Simulation summary

compound  symmetry  case  theory  result
ZnCN2  R-3m  electrons  HSE06 with spin–orbit coupling  S at carrier concentration 1e+18 cm⁻³ and T = 900 K -679 μV K⁻¹; S at carrier concentration 1e+19 cm⁻³ and T = 900 K -481 μV K⁻¹; S at carrier concentration 1e+20 cm⁻³ and T = 900 K -286 μV K⁻¹; S at carrier concentration 1e+21 cm⁻³ and T = 900 K -115 μV K⁻¹
Ruddlesden–Popper Cs2SnI2Cl2  I4/mmm  holes  HSE06 with spin–orbit coupling  S at carrier concentration 1e+18 cm⁻³ and T = 900 K 527 μV K⁻¹; S at carrier concentration 1e+19 cm⁻³ and T = 900 K 328 μV K⁻¹; S at carrier concentration 1e+20 cm⁻³ and T = 900 K 135 μV K⁻¹